Calculations on Ni5CuSb2 (Amm2) with PBEsol (remark: doubtful: it includes the strain energy of another functional's geometry) yield a formation energy of -0.12 eV/atom.